We ran LDA on a neutral antimony-on-tellurium antisite defect (next to 3 Ge and 3 Te) in hexagonal GeSb2Te4 (space group No. 166) (28-atom host supercell) and found that its near-Fermi-level density of states (DOS, window half-width ≈ 0.4 eV) is 0.476 states/eV per atom. When a freestanding sheet of V3ReS8 is calculated with PBE, the calculated band gap is 0.21 eV. We ran PBE on a (1 1 1)-oriented fluorite-type FeSi2 surface (9.3 Å thick) (remark: doubtful) and found that its magnetic moment is 0.00 Bohr magnetons per atom. We ran PBE on the (110) surface of ZrSiO4 (space group I41/amd) (7.1 Å film) and found that its surface energy γ is 1.10 J/m².